DFT results

| compound | symmetry | case | functional | result | experiment |
|---|---|---|---|---|---|
| murdochite-type PbCu6O8 | - | - | DFT-r2SCAN | largest atomic magnetic moment 0.55 Bohr magnetons; μ0M 0.00 T; magnetic energy difference ΔE = E_other − EFM (lowest-energy other order) -79 meV per magnetic atom | - |
| Hg2SnS4 | I-4 | - | r2SCAN+rVV10 | volume 25 A^3/atom | - |
| CuFeF7 | P-1 | - | DFT-r2SCAN | volume 12 A^3/atom | - |
| K5I4Br | R-3m | - | r2SCAN+rVV10 | calculated minimum direct band gap 4.48 eV | - |
| AlVO4 | Fd-3m | - | a learned potential, on a structure that the potential relaxed and DFT didn't | equilibrium volume V0 from ML force field relaxation only (no DFT relaxation) 10.87 A^3/atom; E_f (MLIP energy and geometry, not DFT-relaxed) -2.645 eV per atom; MLP-predicted formation energy with respect to competing phases for a structure relaxed by the MLP only, without DFT 170 meV per atom | - |
| VO | Cmcm | - | r2SCAN+U+rVV10 | E_f -2.1 eV per atom | VO (Fm-3m): formation enthalpy = -426.8 kJ/mol (298 K) |
| NdThOs3Si3 | P4/nmm | plane: (0 0 1), along: 1 0 0 | DFT-PBEsol | ideal shear strength 4.8 GPa; shear strain at maximum shear stress 10 % | - |
| ReBe22 | Fd-3m | - | DFT-r2SCAN | volume 8 A^3/atom | - |